DFT results

When the loss of one H atom from adsorbed (CH3)3CNH2 to the Mo(110) surface, leaving CH3C(CH2)(CH3)NH2* and H*, at a bromine precoverage of 5.3 atoms per nm² (1.12 nm² cell) is calculated with harmonic transition-state theory on rev-vdW-DF2 (remark: this method missed its lab check on clean surfaces' barriers; the layer rearranges into a higher form than its reference, and a lower one may exist; any barrier to entering the layer is left out; may be too fast, as any rise to the separated fragments isn't counted), the log10 of the reaction probability per collision from the gas (300 °C, if the layer doesn't block it) is -3.3. We ran harmonic transition-state theory on optB88-vdW//rev-vdW-DF2 on the reaction Si2H6* → 2 SiH3* on Si-terminated Mo3Si(110) precovered with 5.9 I per nm² (1.35 nm² cell) (remark: the same calculation in rev-vdW-DF2 missed its lab check on clean surfaces' barriers; the layer rearranges into a higher form than its reference, and a lower one may exist) and found that its log10 of the reaction probability per collision from the gas (300 °C, if the layer doesn't block it) is -18.5.